Formula  Symmetry  System  Method  Remark  Result
InBi  Pmmn  (010) surface, 11.3 Å film  GGA-PBEsol  doubtful  surface energy per unit area 0.42 J m-2
tetragonal Ti2Ru3Ga  P4/mmm  neutral Ti vacancy, vs. pure elements, 24 atoms/cell  HSE06  doubtful: it includes the strain energy of another functional's geometry  E_f 6.32 eV
Mg3Ni4P4  C2/m  neutral B interstitial, 33-atom cell, from the pure elements  SOGGA  doubtful: it includes the strain energy of another functional's geometry  E_f 1.45 eV
monoclinic CdHgZn2Sn4Sb8  C2  -  GGA-PBEsol  -  ΔHf 0.03 eV atom⁻¹